{"formula": "antipolar orthorhombic (Pbca) HfO2 with Ba on 3.12% of the cation sites and Mo on 3.12% of the cation sites", "case": "stress-free, one quasi-random Hf30BaMoO64 cell", "xc": "r2SCAN+rVV10", "effective coordination number of barium": 7.0, "mean interatomic distance from Ba to its bonded neighbors [Å]": 2.497, "effective coordination number of hafnium": 6.7, "mean interatomic distance from Hf to its bonded neighbors [Å]": 2.134, "effective coordination number of molybdenum": 6.3, "mean interatomic distance from Mo to its bonded neighbors [Å]": 1.973}